First-principles data

1. polar o-phase (Pca21) HfO₂ (110) film with 8 layers of metal ions and vacuum on both sides, polar axis c, at -1.5% biaxial strain, bare: HSE06 on r2SCAN+rVV10 geometries (remark: not checked against measurements; the k-mesh can miss a band edge) VBM depth below the mean vacuum level of the two faces 6.37 eV, electron affinity χ (two-surface average) 1.40 eV, computed E_g (counting any surface states) 4.97 eV
2. free-standing ZrO₂ slab (parent phase: tetragonal P42/nmc, orientation: (101), cation layers: 8), indexed on a 3.6 × 3.6 × 5.2 Å cell, in-plane lattice relaxed, with areas as cut, bare: r2SCAN+rVV10 (remark: not checked against measurements; the k-mesh can miss a band edge) VBM depth below the mean vacuum level of the two faces 7.32 eV, electron affinity χ (two-surface average) 3.05 eV, computed E_g (counting any surface states) 4.26 eV